Calculated properties

| Formula | System | Functional | Remark | σ<sub>armchair</sub> (2D, tension positive) [N/m] | 2D stress σ along the zigzag direction (σ > 0 for tension) [N/m] |
|---|---|---|---|---|---|
| ML SnSe (structure type: SnS) | relaxed from an initially polar configuration at a biaxial strain of +2% | r2SCAN+rVV10 | not checked against measurements | 0.66 | 1.09 |